DFT results

W substituting for V in a sheet of PdV2Te6 (1 in 6) was studied in DFT (PBEsol), where its substitutional energy equals 0.68 eV.
Within DFT (PBEsol), Cu-site Zn in Cu1 Sb1 Sn1 (space group F-43m) (1 in 8) (remark: doubtful) is found to have a substitutional energy of 0.37 eV.
Within PET-OMAD-S (machine-learned potential), the (010) surface of CsHgBrI2 (space group P21/m) (13.4 Å film) is found to have a surface energy of 0.05 J/m².
The (1 1 0) facet of Ir1 Pt1 Rh2 (space group P4/mmm) (9.6 Å film) was studied in r2SCAN+SOC, where its DOS near EF (about ±0.2 eV) equals 1.327 states/eV per atom.
In1 Pd2 Pt6 (space group Imm2) was studied in r2SCAN meta-GGA, where its heat of formation equals -0.23 eV atom⁻¹.
Within r2SCAN+rVV10, Mn1 N3 Sr3 (space group Cmcm) is found to have a largest atomic spin magnetic moment of 1.656 Bohr magnetons.
Within HSE06 hybrid DFT, Cu1 Mo1 Ni1 (space group P-6m2) is found to have a DOS near EF (about ±0.4 eV) of 0.309 states/eV per atom.
The (010) surface of Sr2FeTaO6 (space group P21/c) (11.2 Å film) was studied in r2SCAN+rVV10 (remark: not the ground state), where its E_vac − E_CBM equals 4.13 eV.
Within r2SCAN+SOC, the neutral H interstitial in Au1 Be12 (space group I4/mmm) (52-atom cell, Au-rich) is found to have a defect formation energy of 1.25 eV.
Within r2SCAN+D3(BJ), a neutral vanadium monovacancy in Al1 Pd1 V6 (space group Pm-3) (32-atom cell, from the pure elements) is found to have a defect formation energy of 2.64 eV.
Co5 Ti1 (space group Cmmm) was studied in optB88-vdW, where its DOS near EF (about ±0.2 eV) equals 1.017 states/eV per atom, its spin polarization near EF equals -46.96 % and its largest atomic spin magnetic moment equals 1.303 Bohr magnetons.
Within DFT (PBEsol), H-site Cl (site 1 of 3) in Fr1 H5 Rb4 (space group Immm) (1 in 15) is found to have a substitutional energy of -3.45 eV.